First-principles data

Crystal & Case & Functional & Remark & ΔE$_{sol}$ for host + wurtzite ZnO → doped host + monoclinic HfO$_2$ [eV per Zn] \\
\hline
Pca2_1 Hf$_{0.5}$Zr$_{0.5}$O$_2$ (100) slab in vacuum (6 cation layers) & polar along c, Hf and Zr alternating plane by plane, 1×2 supercell, clean, 1 Zn replacing Hf and 1 missing O per 51 Å² cell, dopants placed in the surface cation layer of the face that had the lower vacuum level prior to doping & one-shot HSE06 on r2SCAN+rVV10 orbitals and geometries & not checked against measurements & -0.083 \\